First-principles data

Within DFT-PBEsol, titanium dioxide-II (under uniaxial strain of +1.6% in the [001] direction, other dimensions fixed) is found to have a mean distance to the nearest neighbour of 1.880 Å, a shortest distance from O to its first shell of neighbours of 1.880 Å and a longest distance from O to its first shell of neighbours of 2.087 Å.
Within DFT-PBE, RhCo3 in Cmmm, orthorhombic (strained +1.5% in shear between [001] and [010]) is found to have a mean distance to the nearest neighbour of 2.483 Å, a shortest distance from Rh to its first shell of neighbours of 2.558 Å and a longest distance from Rh to its first shell of neighbours of 2.599 Å.
Within DFT-PBEsol, PbSiS3 in R3c, rhombohedral (under uniaxial strain of +2% in the [0001] direction, other dimensions fixed) is found to have a mean distance to the nearest neighbour of 2.218 Å, a shortest distance from S to its first shell of neighbours of 2.048 Å and a longest distance from S to its first shell of neighbours of 2.048 Å.
Within DFT-PBEsol, Nb4AlTe8 in F-43m, cubic (+3% biaxial strain in (111), no Poisson relaxation) is found to have a mean distance to the nearest neighbour of 2.702 Å, a shortest distance from Te to its first shell of neighbours of 2.673 Å and a longest distance from Te to its first shell of neighbours of 3.044 Å.
HfVB2 in Pmn21, orthorhombic (constrained to the HfTiB2 lattice) was studied in DFT-PBEsol, where its mean distance to the nearest neighbour equals 2.106 Å and its mean distance from the V site to its 6 nearest neighbours equals 2.323 Å.
Within DFT-PBE, copper is found to have a mean distance to the nearest neighbour of 2.563 Å, a lattice constant a of 3.625 Å and a mean distance from the Cu site to its 12 nearest neighbours of 2.563 Å. In experiments on it, a = 3.61 Å (fcc, 298 K).
InAlN2 in R3m, rhombohedral (constrained to the InGaN2 lattice) was studied in DFT-PBE, where its mean distance to the nearest neighbour equals 2.013 Å and its mean distance from the Al site to its 4 nearest neighbours equals 2.010 Å.
Ce2NiZrO6 in Fm-3m, cubic was studied in DFT-PBE (remark: doubtful), where its mean distance to the nearest neighbour equals 2.142 Å and its mean distance from the Ni site to its 6 nearest neighbours equals 1.959 Å.
Within PBE+D3(BJ), NbWN2Cl2 in Cm, monoclinic (+2.4% biaxial strain in (100), no Poisson relaxation) is found to have a mean distance to the nearest neighbour of 2.195 Å, a shortest distance from W to its first shell of neighbours of 1.973 Å and a longest distance from W to its first shell of neighbours of 1.988 Å.
Within DFT-PBEsol, Mg4MnO5 in I4/mmm, tetragonal (+2% biaxial strain in (001), no Poisson relaxation) is found to have a mean distance to the nearest neighbour of 2.114 Å, a shortest distance from Mn to its first shell of neighbours of 2.160 Å and a longest distance from Mn to its first shell of neighbours of 2.208 Å.
calcium sulfide in Fm-3m, cubic (constrained to the SrS lattice) was studied in DFT-r2SCAN, where its mean distance to the nearest neighbour equals 3.024 Å and its mean distance from the Ca site to its 6 nearest neighbours equals 3.024 Å.
Within DFT-PBE, InGaAl3As5 in R3m, rhombohedral (+1.5% biaxial strain in (0001), no Poisson relaxation) is found to have a mean distance to the nearest neighbour of 2.510 Å, a shortest distance from Al to its first shell of neighbours of 2.493 Å and a longest distance from Al to its first shell of neighbours of 2.538 Å.
Within DFT-PBEsol, a sheet of InTe (on the lattice of InSe) is found to have a mean distance to the nearest neighbour of 2.757 Å, a height between the outermost atoms of 5.835 Å and a mean distance from the Te site to its 3 nearest neighbours of 2.772 Å.
Within DFT-PBEsol, GaAl2N3 in P3m1, trigonal (+2% biaxial strain in (11-20), no Poisson relaxation) is found to have a mean distance to the nearest neighbour of 1.926 Å, a shortest distance from N to its first shell of neighbours of 1.918 Å and a longest distance from N to its first shell of neighbours of 1.989 Å.
Within DFT-PBEsol, Mg2CdZn3Se6 in P3m1, trigonal (+1% biaxial strain in (11-20), no Poisson relaxation) is found to have a mean distance to the nearest neighbour of 2.501 Å, a shortest distance from Zn to its first shell of neighbours of 2.455 Å and a longest distance from Zn to its first shell of neighbours of 2.504 Å.
manganese dioxide in P42/mnm, tetragonal (constrained to the TcO2 lattice) was studied in DFT-PBEsol, where its mean distance to the nearest neighbour equals 1.875 Å and its mean distance from the Mn site to its 6 nearest neighbours equals 1.947 Å.
Within DFT-PBE, a 2D slab of W4STe7 is found to have a mean distance to the nearest neighbour of 2.698 Å, a height between the outermost atoms of 11.88 Å, a lattice constant a of 3.455 Å, a lattice constant b of 6.205 Å and a mean distance from the W site to its 8 nearest neighbours of 2.771 Å.
SnGe3Si8 in P3m1 (+2.4% biaxial strain in the (0001) plane, other dimensions held) was studied in DFT-PBEsol, where its mean distance to the nearest neighbour equals 2.426 Å, its shortest distance from Si to its first shell of neighbours equals 2.373 Å and its longest distance from Si to its first shell of neighbours equals 2.614 Å.
lithium in P63/mmc, hexagonal was studied in PBE+D3(BJ) (remark: doubtful), where its mean distance to the nearest neighbour equals 2.957 Å.
Within DFT-PBE, lanthanum niobate in P2/c, monoclinic (constrained to the YNbO4 lattice) is found to have a mean distance to the nearest neighbour of 1.966 Å and a mean distance from the La site to its 8 nearest neighbours of 2.405 Å.
Cd4SiS6 in Cc, monoclinic (strained +4.5% in shear between [010] and [001]) was studied in DFT-PBEsol, where its mean distance to the nearest neighbour equals 2.340 Å, its shortest distance from Si to its first shell of neighbours equals 2.109 Å and its longest distance from Si to its first shell of neighbours equals 2.144 Å.
GaAlP2 in R3m (+4.5% biaxial strain in the (0001) plane, other dimensions held) was studied in DFT-PBEsol, where its mean distance to the nearest neighbour equals 2.397 Å, its shortest distance from Ga to its first shell of neighbours equals 2.396 Å and its longest distance from Ga to its first shell of neighbours equals 2.448 Å.
ScAlN2 in P3m1 (on the lattice of GaAlN2) was studied in DFT-PBE, where its mean distance to the nearest neighbour equals 1.886 Å and its mean distance from the Sc site to its 4 nearest neighbours equals 1.995 Å.
Within DFT-PBE, Ni4SiGe3 in Pm, monoclinic (+2% biaxial strain in (001), no Poisson relaxation) is found to have a mean distance to the nearest neighbour of 2.361 Å, a shortest distance from Ge to its first shell of neighbours of 2.370 Å and a longest distance from Ge to its first shell of neighbours of 2.912 Å.
Within DFT-PBEsol, Al5As2Sb3 in I-4m2, tetragonal (+1.5% biaxial strain in (001), no Poisson relaxation) is found to have a mean distance to the nearest neighbour of 2.589 Å, a shortest distance from Sb to its first shell of neighbours of 2.664 Å and a longest distance from Sb to its first shell of neighbours of 2.667 Å.
Within DFT-PBE, B2 CoAl in Pm-3m (+2% uniaxial strain along [111], other dimensions held) is found to have a mean distance to the nearest neighbour of 2.475 Å, a shortest distance from Al to its first shell of neighbours of 2.475 Å and a longest distance from Al to its first shell of neighbours of 2.519 Å.
Within DFT-PBEsol, hexagonal Li3P in P63/mmc (+3% biaxial strain in the (0001) plane, other dimensions held) is found to have a mean distance to the nearest neighbour of 2.513 Å, a shortest distance from P to its first shell of neighbours of 2.513 Å and a longest distance from P to its first shell of neighbours of 2.816 Å.
Within PBE+D3(BJ), SbAlSe2Te in R3m, rhombohedral (constrained to the SbGaSe2Te lattice) is found to have a mean distance to the nearest neighbour of 2.747 Å and a mean distance from the Al site to its 6 nearest neighbours of 2.736 Å.
Within DFT-PBE, a sheet of CdCoBr4 (-1% biaxial strain in its plane) is found to have a mean distance to the nearest neighbour of 2.645 Å, a height between the outermost atoms of 3.076 Å, a shortest distance from Cd to its first shell of neighbours of 2.782 Å and a longest distance from Cd to its first shell of neighbours of 2.787 Å.
Fe2RuNi in R-3m (on the lattice of Fe2CoNi) was studied in DFT-PBEsol, where its mean distance to the nearest neighbour equals 2.444 Å and its mean distance from the Ru site to its 12 nearest neighbours equals 2.503 Å.
Sn7SSe3Te3 in Cm, monoclinic (constrained to the Pb7SSe3Te3 lattice) was studied in DFT-r2SCAN, where its mean distance to the nearest neighbour equals 2.834 Å and its mean distance from the Sn site to its 6 nearest neighbours equals 3.170 Å.
Within PBE+D3(BJ), InSb3S6 in R3m (+6.75% shear strain between [11-20] and [1-100]) is found to have a mean distance to the nearest neighbour of 2.621 Å, a shortest distance from Sb to its first shell of neighbours of 2.579 Å and a longest distance from Sb to its first shell of neighbours of 2.922 Å.